Calculated properties

4H-silicon carbide, P atom occupying a Si lattice site (P_{Si}), 4H, Si(k) site, q = +1, defect concentration 1×10²⁰ cm⁻³, free-carrier scattering neglected / PBEsol (partly with r2SCAN force constants) + T-matrix and Boltzmann transport (remark: the same calculation in r2SCAN missed its lab check on dopants that give free carriers; the defect's scattering is probably a little low) / mean phonon-defect scattering rate from the force-constant change alone (2 THz) 0.0039 ns⁻¹ / mean phonon-defect scattering rate from the force-constant change alone (3 THz) 0.022 ns⁻¹ / mean phonon-defect scattering rate from the force-constant change alone (4 THz) 0.082 ns⁻¹ / mean phonon-defect scattering rate from the force-constant change alone (6 THz) 0.70 ns⁻¹ / mean phonon-defect scattering rate from the force-constant change alone (8 THz) 4.8 ns⁻¹ / mean phonon-defect scattering rate from the force-constant change alone (12 THz) 10 ns⁻¹
Si(100)-(2×1) with the dangling bond of each dimer atom saturated by H, band of the bend of SiH bonded to three Si (mixed with the symmetric Si-C stretch of CH3 bonded to Si; 3 modes per cell) at the reacting site after the step Si-H* + SiMe3Cl → Si-SiMe3* + HCl, cell area 1.2 nm² / rev-vdW-DF2 (remark: not checked against measurements; the product may have lower forms) / infrared intensity (per cell, field normal to the surface) 5.1 km/mol
Cu(111) with adsorbed BH2Cl / optB88-vdW//rev-vdW-DF2 (remark: the same calculation in rev-vdW-DF2 missed its lab check) / adsorption energy (negative if bound) -0.91 eV / formation energy (against BH3(g), HCl(g) and H2(g)) -1.87 eV
W(110) (clean surface), full inhibitor layer of benzaldehyde (bound by benzaldehyde → C7H5O* + ½ H2), 1.48 nm² supercell, coverage of 2.0 molecules/nm² / r2SCAN+rVV10 / diameter of the widest opening once the most weakly held molecule is removed 6.6 Å / fraction of the surface covered by the molecules' van der Waals spheres 0.83 / diameter of the widest opening 1.9 Å / mean height of the molecules' top atoms above the surface 2.9 Å
amorphous In-Ga-Zn oxide (In:Ga:Zn = 1:1:2), O atom (bonded to 1 In, 1 Ga and 2 Zn; 2.56 Å from the defect) at an O vacancy holding one H (charge -1; as H on metal; the missing O was bonded to 2 In and 2 Zn; nearest metals In at 1.7 Å, Zn at 1.9 Å, Zn at 2.0 Å, Zn at 2.6 Å and Zn at 3.3 Å) / LAK on r2SCAN geometries (remark: such values missed their lab check; a learned potential made the glass; it may ionize in a larger cell; metals trap two of the electrons, and in HSE06 such forms are almost never as stable as charge +1; includes a lasting rearrangement of the glass) / quadrupole coupling C_Q of ¹⁷O 2.07 MHz
interstitially incorporated O2 molecule in underdense amorphous InGaZnO4 (density 5.53 g cm⁻³), at a void-edge site hosting molecular O2 (S = 1) at q = 0, neither O coordinated to a metal / DFT-HSE06 (remark: a learned potential made the glass; not checked against measurements, and a related check on crystals missed; one site in one model) / transition level below conduction band (0/-2) 0.56 eV
vertical stack of monolayer SnS2 (top) and polar monolayer CuInP2Se6 (bottom), √3×√3 on 1×1 cells, rotated by 30°, the polar layer strained to fit, as the polar layer's dipole switches from away from SnS2 to toward it / rev-vdW-DF2 (remark: not checked against measurements) / change in energy -0.55 meV/Å² / change in the electrostatic potential step (vacuum above minus below) 0.566 V / change in the valence band offset (SnS2's edge minus the polar layer's) -0.250 eV / change in the mean electrostatic potential at SnS2's atoms relative to the polar layer's 0.250 V
InMe3 adsorbed on TiN(111), with a full layer of NH in the places of the next N, not dissociated, surface concentration 1.08E14 cm-2 / r2SCAN+rVV10 (remark: not checked against measurements; an idealized termination) / adsorption energy (negative if bound) -0.74 eV
reaction YCl2(SH)(g) → YCl(SH)(g) + Cl(g) / PBE0-D3(BJ)//ωB97X-D3(BJ) (remark: not checked against measurements) / bond dissociation energy at 0 K 5.30 eV
Ru(0001) surface with a 1/4 ML p(2×2) oxygen adlayer in hcp hollow sites, surface Ru atom (bonded to 9 Ru, and to C of the adsorbate; 1.1 Å below the adsorbate-free surface's top heavy atom) beside reacted CF (split into CO (with O from the slab, on Ru) and F (on Ru)), adsorption density 0.99 nm⁻² / r2SCAN+rVV10 (remark: other products may be lower) / shortest bond length Ru-Ru 2.64 Å / longest bond length Ru-Ru 2.74 Å / bond length Ru-C (to the adsorbate) 1.89 Å
gaseous Hf(NH3), name: amminehafnium / ωB97M-V//ωB97X-D3(BJ) / change in the cation's energy on relaxing from the neutral's geometry -0.10 eV
gas-phase reaction InMe2(OMe) → InMe(OMe) + Me / a collision-limit estimate on ωB97M(2)//PBE0-D3(BJ) (remark: not checked against measurements) / log10 of an upper bound on the high-pressure rate constant in s⁻¹ (200 °C) -10.7 / log10 of an upper bound on the high-pressure rate constant in s⁻¹ (300 °C) -5.6 / log10 of an upper bound on the high-pressure rate constant in s⁻¹ (400 °C) -2.0
zinc blende Si0.5Ge0.5, Ge vacancy (V_{Ge}), ordered alloy phase, net charge 0 / DFT-r2SCAN (remark: such values missed their lab check; metastable, as the same atoms form a lower defect; one k-point can split like atoms by about 0.3 eV; the frozen core may make Si's shifts 10 to 20% too large) / initial-state Si 2p binding-energy shift from the perfect crystal (one atom 2.0 Å from the defect's centre) 0.44 eV / initial-state Si 2p binding-energy shift from the perfect crystal (mean over 3 atoms 2.1 Å from the defect's centre) 0.20 eV / initial-state Si 2p binding-energy shift from the perfect crystal (one atom 4.7 Å from the defect's centre) -0.17 eV
gas-phase dissociation CuCp(NH3)⁻ → Cu(NH3) + Cp⁻ / ωB97M-V//ωB97X-D3(BJ) (remark: not checked against measurements; more diffuse functions might bind the anion more) / dissociation energy at 0 K 1.50 eV
β-Si3N4 (P63/m), Pd on Si's site, in its lowest form at each charge / DD-r2SCAN (remark: the spin is unsure; the supercell may bias an open shell's anisotropy; not checked against measurements) / slope of the formation energy with tensile biaxial strain in the (001) plane (charge 0) -162 meV/% / slope of the formation energy with tensile strain under uniaxial stress along [100] (charge 0, minimum over orientations) -140 meV/% / slope of the formation energy with tensile strain under uniaxial stress along [100] (charge 0, maximum over orientations) 12 meV/%
a free-standing (100) film of 6 cation layers cut from antipolar orthorhombic (Pbca) Hf0.5Zr0.5O2, indexed on a 10.0 × 5.2 × 5.1 Å cell, Hf and Zr in alternate planes, with 1 × (O replaced by 2 F) on each face per 27 Å² cell / r2SCAN+rVV10 (remark: not checked against measurements) / effective coordination number in cation layer 1 (counted from the surface, mean of both faces) 5.8 / effective coordination number in cation layer 2 (counted from the surface, mean of both faces) 6.8 / effective coordination number in cation layer 3 (counted from the surface, mean of both faces) 6.9
EI fragmentation SiF2(NH2)2 + e⁻ → [NH2]⁺ + SiF2(NH2) + 2e⁻ (gas phase) / PBE0-D3(BJ)//ωB97X-D3(BJ) (remark: not checked against measurements) / thermochemical threshold energy at 0 K 15.93 eV
C in place of one N atom 0.8 Å below the N-terminated ε-TaN(10-11) surface / RPBE on rescaled rev-vdW-DF2 geometries (remark: the same calculation in rev-vdW-DF2 missed its lab check on pure metals; reference state: run without spin, though it may be magnetic) / segregation energy (from the like site 4.8 Å deep, negative if this site is favored) 0.35 eV
antiparallel bilayer of PtS2 on H-MoTe2 in AbA CbA stacking, stacking order: bottom → top, anions: uppercase, in-plane lattices: strained to match / optB86b-vdW (remark: not checked against measurements) / valence band maximum relative to the vacuum above -5.443 eV / conduction band minimum relative to the vacuum above -4.739 eV
dissociation of adsorbed HCOOH into adsorbed HCOO and H on Br-precovered Mo(110) (5.3 Br atoms per nm²), surface cell area 1.12 nm² / harmonic transition-state theory on optB88-vdW//rev-vdW-DF2 (remark: the same calculation in rev-vdW-DF2 missed its lab check on clean surfaces' barriers; the layer rearranges into a higher form than its reference, and a lower one may exist) / log10 of the forward rate constant in s⁻¹ (200 °C) 10.5 / log10 of the forward rate constant in s⁻¹ (300 °C) 11.2 / log10 of the forward rate constant in s⁻¹ (400 °C) 11.6 / log10 of the backward rate constant in s⁻¹ (300 °C, per site at unit coverages) 0.3
perovskite cell of 8 SrTiO3 units with co-substitution of 1 Ti by Nb and 1 O by N, lowest-energy configuration found, zero stress, space group P1, pseudocubic axes a ≤ b ≤ c, single-domain response at 0 K and constant strain / DFT (LDA) (remark: the same calculation in r2SCAN+rVV10 missed its lab check; seems to include a switch that may be irreversible; the cell is polar, so this may be a frozen ferroelectric's response; omits the quantum motion that keeps real SrTiO3 non-polar) / permittivity between fields of ±1 MV/cm (along a) 200 / polarization induced by 1 MV/cm (along a, in the stiffer sense) 10.55 μC/cm² / energy density stored at 1 MV/cm (along a, in the stiffer sense) 4.21 J/cm³ / polarization induced by 1 MV/cm (along a, in the softer sense) 24.76 μC/cm² / energy density stored at 1 MV/cm (along a, in the softer sense) 5.40 J/cm³
native cobalt oxide, modelled as wurtzite CoO(0001) with 5.7 bridging OH/nm², reaction Ru(tmm)(CO)3 → Ru(tmm)(CO)2* + CO (Ru(tmm)(CO)3 = tricarbonyl(trimethylenemethane)ruthenium), 1.40 nm² supercell / r2SCAN+rVV10 (remark: not checked against measurements) / reaction energy (from the separated reactants to the adsorbed products) 0.40 eV / reaction energy (from the separated reactants to the separated products) 0.48 eV / desorption energy of the gaseous product 0.08 eV
amorphous Al2O3 with a surface OH density of 7.2 nm⁻², surface O atom (bonded to H and 2 Al, and to Hf of the adsorbate; donating an H bond to O; 1.5 Å below the adsorbate-free surface's top heavy atom) beside intact adsorbed Hf(OMe)4, adsorption density 0.90 nm⁻² / r2SCAN on r2SCAN+rVV10 geometries (remark: one small patch, and a learned potential made the glass; the surface is metastable, as it has a lower form; partly dissociated, with a bond stretched by over 18%; a bond of the surface opens) / Bader charge of O (ground state) -1.49 e / Bader charge of O (with the core hole, counting its charge) -0.99 e
dried amorphous SiO2, with strained, exposed Si and 1.4 free OH per nm², tricarbonyl(trimethylenemethane)ruthenium adsorbed on a full inhibitor layer of aniline (bound by aniline → C6H6N* + H*; 1.4 per nm²), less one molecule per cell,, 1.45 nm² cell, gas at 10 Pa / transition-state theory on rev-vdW-DF2//r2SCAN+rVV10 (remark: not checked against measurements; one patch of a glass that a learned potential made; the slab has a lower form; with estimated vibrations) / log10 of the equilibrium fractional coverage by the intact molecule, ignoring reactions (250 °C) -9.0